Within r2SCAN+rVV10, NbNi2Te3 [P2_1/m] is found to have a density of states at the Fermi energy including spin-orbit interaction of 0.44 per eV per atom.
KNaNpCl6 [P-31c] was studied in r2SCAN+U, where its site-resolved magnetic moment (Np) equals 2.88 μB.
Ca2NiH4 [C2/c] was studied in DFT (r2SCAN), where its ⟨q_Bader⟩(Ca) equals 1.44 e, its ⟨q_Bader⟩(Ni) equals -0.44 e and its ⟨q_Bader⟩(H) equals -0.61 e.
Within DFT (r2SCAN), La8IrPt2 [C2/m] is found to have a ΔHf of -0.66 eV per atom.
Y2MgCu2 [C2/c] was studied in DFT (r2SCAN), where its ħω_p (intraband, unscreened) equals 3.32 eV, its smallest eigenvalue of the unscreened plasma frequency tensor equals 2.95 eV, its energy of the lowest plasmon mode equals 12.00 eV, its plasmonic FOM (−Re ε/Im ε) at 633 nm equals 1.1, its opaque-surface solar absorptance α_sol equals 33 % and its visible transmittance T_vis at a film thickness of 10 nm equals 40 %.
Within r2SCAN+U, Fe10O11F9 [P1] is found to have a ΔE_hull of 38 meV/atom and a theoretical density of 4.60 g/cm3.
Within hybrid DFT (HSE06), NbVCo2Si2 [Pm] is found to have a theoretical electronic band gap of 1.45 eV.
Cs3MoS3 [C2/m] was studied in r2SCAN+rVV10 shifted to the HSE06 gap, where its refractive index (589 nm, nearly ⊥ ab plane) equals 1.94, its refractive index along the b axis at 589 nm equals 2.14 and its refractive index at 589 nm in a direction 6° from the a axis equals 2.27.